DFT results

crystal  symmetry  case  functional  remark  result
orthorhombic MgAg2  Immm, No. 71  Li_Mg, 1 in 9  DFT (LDA)  -  substitution energy E_sub 0.08 eV
monoclinic OsSbSe (001)  P21/c, No. 14  5.9 Å film  DFT (PBEsol)  -  average distance from each atom to its closest neighbor 2.445 Å; vertical distance between the film's topmost and bottommost nuclei 3.945 Å; minimum distance between any two atoms 2.390 Å
tetragonal IrPd2NiGe2 (100)  P4/nmm, No. 129  3.7 Å film  DFT (r2SCAN)  doubtful: it includes the strain energy of another functional's geometry  specific surface energy 1.52 J m⁻²
Ca2Pb3Sn3  P-4m2  -  RPBE  -  electronic density of states near the Fermi level (within about 0.4 eV) 0.461 states/eV per atom
tetragonal Sr2TiTaO6  P4/mmm, No. 123  Bi_Sr, 25% Bi  DFT (r2SCAN)  -  unit-cell parameter a 4.002 Å; lattice constant c 8.002 Å; mean dopant–neighbour distance over the 12 closest atoms 2.828 Å; ΔV/V (per-atom volumes) 1.283 %
monoclinic PbSi2Ge3  Cm, No. 8  Al_Si (site 2 of 4), 25% Al  DFT (PBE)  -  electronic density of states near the Fermi level (within about 0.4 eV) 0.196 states/eV per atom
hexagonal HfZrN2  P-6m2, No. 187  Va_N^×, 36-atom cell, from the pure elements  MACE-MPA-0 (machine-learned potential)  -  defect formation energy 3.12 eV
InGaZnO4  R3m  (11-20) surface, 8.3 Å film  vdW-DF  -  E_vac − E_CBM 4.65 eV
orthorhombic MnVO4 (100)  Cmmm, No. 65  6.3 Å film  DFT (PBEsol)  -  electron work function 6.17 eV
B2 MgRh (110)  -  13.1 Å film  revPBE  -  electron work function 4.09 eV
hexagonal Ru3Ga  P63/mmc, No. 194  Sn_Ga, 1 in 6  SevenNet-0 (machine-learned potential)  -  substitution energy E_sub 0.66 eV
orthorhombic Mn2Fe3 (010)  Fmmm, No. 69  5.9 Å film  MEAM (force field)  -  specific surface energy 2.01 J m⁻²
trigonal VS2  P-3m1, No. 164  2D form, 3 layers  PBE+D3(BJ)  -  cleaving energy 0.64 J m⁻²
rhombohedral Sn2SSe  R-3m, No. 166  Va_Sn^×, 28-atom cell, from the pure elements  MACE-MPA-0 (machine-learned potential)  -  defect formation energy 0.36 eV
tetragonal In2Te5 (100)  I4/m, No. 87  8.0 Å film  PET-OMat-S (machine-learned potential)  -  specific surface energy 0.13 J m⁻²
ScZr2TaO8  I-4  -  DFT (PBEsol)  doubtful: it includes the strain energy of another functional's geometry  formation energy per atom -3.38 eV atom⁻¹
monoclinic MgPb3I8  P2/m, No. 10  Va_Pb^× (site 2 of 2), 24-atom cell  PBE+D3  -  calculated largest eigenvalue gap in the neighborhood of the Fermi level 2.732 eV; calculated E_gap (HOMO-LUMO) 0.000 eV
cubic PdSb2 (001)  Pa-3, No. 205  9.8 Å film  DFT (PBE)  -  specific surface energy 0.50 J m⁻²
rhombohedral In5P3As2 (11-20)  R3m, No. 160  4.3 Å film  DFT (r2SCAN)  -  IP 5.51 eV
TaNbP2  Cm  -  DFT (LDA)  doubtful: it includes the strain energy of another functional's geometry  formation energy per atom -1.06 eV atom⁻¹
monoclinic Pt2AuAg  C2/m, No. 12  -  EAM (force field)  -  bulk modulus K 207 GPa
AlIn3N4  P3m1  -  PBE+D3(BJ)  doubtful: the cell and its end members may not have kept one structure  ΔE_mix vs. P63mc AlN and P63mc InN 103.0 meV/atom
Sn3Ge2Si4C3  Cm  -  DFT (LDA)  doubtful: it includes the strain energy of another functional's geometry  ΔE_mix vs. Cm Ge5Si4C3 and Cm Sn5Si4C3 22.29 meV/atom
rock-salt ZnO  -  O_i^×, 32-atom cell, O-rich  MACE-MPA-0 (machine-learned potential)  -  defect formation energy 1.66 eV